According to r2SCAN, an O atom (bonded to 2 In, 1 Ga and 1 Zn; 2.72 Å from the defect) at an O vacancy (charge +2; the missing O was bonded to 1 In, 2 Ga and 1 Zn; nearest metals In at 2.2 Å, Zn at 2.4 Å, Ga at 2.5 Å, Ga at 2.8 Å and In at 3.1 Å) in non-crystalline InGaZnO4 formed by cooling at 3 kelvin per picosecond (remark: such values missed their lab check; a learned potential made the glass) has an oxygen-17 quadrupolar coupling C_Q of -3.93 MHz and an asymmetry parameter of the nuclear quadrupole interaction of 0.44.
According to r2SCAN-D4//ωB97X-D3(BJ), dissociative electron ionisation of an isolated CrO2(OH) molecule into CrO(OH)⁺, atomic oxygen and 2 outgoing electrons (remark: not checked against measurements; the double hybrid and the other functionals disagree) has a minimum energy thermochemically required for the reaction at 0 K of 13.98 eV.
At the harmonic transition-state theory on RPBE//rev-vdW-DF2 level, dissociation of adsorbed CH3CHNCH3 into adsorbed CH3CNCH3 and an adsorbed H atom on Si-terminated IrSi(011) (axes b < a < c) shows a base-10 logarithm of the forward reaction rate constant in s⁻¹ at 200 °C of 7.8, a base-10 logarithm of the forward reaction rate constant in s⁻¹ at 300 °C of 8.5, a base-10 logarithm of the forward reaction rate constant in s⁻¹ at 400 °C of 9.1, a common logarithm of the rate constant of the back reaction in s⁻¹ per site, at 300 °C and unit coverages of 5.9 and a common logarithm of the reaction probability per molecule striking the surface from the gas at 300 °C of -3.1.
According to DD-PBE0 on HSE06 geometries, the (Zn_Si–F_i) defect complex in Si (charge 0, spin 1/2, about Cs symmetry, nucleus: Si with 4 Si at 2.36 Å, 3.7 Å from the atom with the most spin, mean of 2 alike) has a Voronoi spin population of the atom of 0.026 electrons.
According to r2SCAN+rVV10, the etch step *RuOCl2 + *Cl → RuOCl3(g) (the Ru is an adatom, and takes Cl from the terrace) on Ru(0001) with 4.0 Cl/nm² on the terrace (periodic surface cell, 1.01 nm² in area) (remark: the saddle may be that of another motion) has a zero-point energy correction to the barrier height of -0.01 eV.
According to B3LYP-D4/C-PCM, the intermediate in the aqueous cleavage of the Ti-N bond of Ti(OOH)(OH)2-NHTi(OH)3 (a cluster model of titanium nitride in peroxide) by HCl (3 further explicit waters, etchant at 1 mol/L, its parts already together, a path on which the metal first binds the new group; at this point: with the bond whole and a new group other than water on the metal) has a Ti–N_LG distance (LG: leaving group) of 2.129 Å, an interatomic distance between Ti and Cl in the new bond of 2.385 Å and an angle θ between the newly formed bond and the bond to the leaving group (LG) of 89 degrees.
According to ωB97M-V//ωB97X-D3(BJ), the gas-phase dissociation OsO2F2⁺ → OsOF2 + O⁺ (remark: not checked against measurements) has a D(0 K) of 7.61 eV.
According to r2SCAN+rVV10, the band of the rock of CH3 bonded to N (mixed with the antisymmetric deformation of CH3 bonded to N; the highest in wavenumber of 3 such; 3 modes per cell) at the reacting site after the step O-H* + Hf(NMe2)4 → O-Hf(NMe2)3* + HNMe2 on Ge(100)-(2×1) surface made up of H–Ge–Ge–OH dimers with all OH groups on one side of the row (computational cell 1.3 nm² in area) (remark: the product may have lower forms) has an ω_harm (intensity-weighted mean) of 1276 1/cm.
At the ωB97X-D3(BJ) level, gaseous MoCpMe (name: (cyclopentadienyl)(methyl)molybdenum) shows a Mo partial atomic charge (Hirshfeld) of 0.43 e, a total Hirshfeld charge of the cyclopentadienyl group of -0.18 e, a methyl ligand charge (Hirshfeld) of -0.25 e, an unpaired spin population on molybdenum from Hirshfeld analysis of 1.75, a Hirshfeld spin population of the cyclopentadienyl (Cp) group of 0.19 and a Hirshfeld spin population on the methyl ligand of 0.07.
At the RPBE//rev-vdW-DF2 level, the reaction SiH2Cl* → SiH2* + Cl* on Ni/Si-terminated NiSi(111) shows an intrinsic activation energy of the surface step, from the adsorbed reactant of 0.54 eV.
According to transition-state theory on HSE06-D3(BJ)//r2SCAN+rVV10, the etch step (*Ge)Si(OH)3 + H2O(g) → *GeH + Si(OH)4(g) (H2O breaking the last Si-Ge back bond; once the site has reacted with 2 H2O) on (100) surface of Si0.5Ge0.5 in the 2×1 reconstruction with one H at each end of every dimer (Si site with initial Si-O bond lengths of 1.63, 1.64 and 1.64 Å and Si-Ge of 2.39 Å, cleavage of the 2.39 Å bond, 1.22 nm² surface cell) (remark: r2SCAN+rVV10 missed its lab check on barriers; one random arrangement of the alloy) has a log10 of the reaction rate per free site in s⁻¹ from the gas phase at 1 Torr and 25 °C of -13.3, a log10 of the reaction rate per free site in s⁻¹ from the gas phase at 1 Torr and 250 °C of -6.9, a log10 of the reaction rate per free site in s⁻¹ from the gas phase at 1 Torr and 600 °C of -3.5, a log₁₀[k(25 °C)/s⁻¹] for reaction from the adsorbed complex of -9.3, a log₁₀[k(250 °C)/s⁻¹] for reaction from the adsorbed complex of -0.4 and a log₁₀[k(600 °C)/s⁻¹] for reaction from the adsorbed complex of 4.3.
According to r2SCAN, a pair of substitutional titanium atoms on the Ir sublattice of Ir (space group Fm-3m, cubic) (108-site cell, d_pair = 4.73 Å, site-to-site distance 4.72 Å, 2 host neighbors in common) (remark: this method missed its lab check on indium's pairs in Cu and Ag; the interaction reaches far, so further shells and periodic images may matter) has a pair binding energy (positive when binding is favorable) of -0.115 eV.
At the r2SCAN ΔSCF on r2SCAN+rVV10 geometries level, a C atom (in C6H6N; bonded to H and 2 C; one of 5 alike) of the adsorbed product of the step OH* + aniline → NHPh* + H2O on bixbyite-phase In2O3(111) after hydroxylation, with 3.4 OH/nm² in bridging positions (coverage = 0.56/nm2) (remark: the product may have lower forms) shows a BE(C 1s) relative to E_vac of the surface prior to adsorption (single-line experimental calibration) of 288.54 eV.
At the HSE06 level, wurtzite-phase Al0.75Sc0.25N in which 4.17% vacancies on the cation sublattice are compensated by 4.17% vacancies on the nitrogen sublattice (cell and ions relaxed to zero stress, single Al34Sc12N46 SQS cell) shows a clamped static relative permittivity perpendicular to the c axis of 8.88 and a static dielectric constant along c at fixed strain of 14.39.
At the PBEsol level, Hf2Pd (space group Fd-3m, cubic) (r2SCAN-optimized geometry) (remark: it has a gap, or nearly one, in some functional, so may be no metal) shows a G/A (ballistic) across (001) of 0.443 ×10¹⁵ S/m², a G/A (ballistic) across (110) of 0.431 ×10¹⁵ S/m² and a G/A (ballistic) across (111) of 0.437 ×10¹⁵ S/m².
According to CCSD(T)//ωB97X-D3(BJ), the dissociative (e,2e) reaction of gas-phase CrO2H2 leading to atomic O and rearranged Cr(O)H2⁺ (remark: not checked against measurements; a large triples correction; spin-contaminated) has a minimum energy thermochemically required for the reaction at 0 K of 13.57 eV.